Calculated properties

Calculations on a silver-for-copper substitution in Cu₂InGaS₄ in I4̄2m (dopant: Ag, 12.5%) with GW (G0W0@r2SCAN) yield a calculated largest gap near EF of 0.932 eV and a calculated highest occupied to lowest unoccupied eigenvalue gap of 0.932 eV.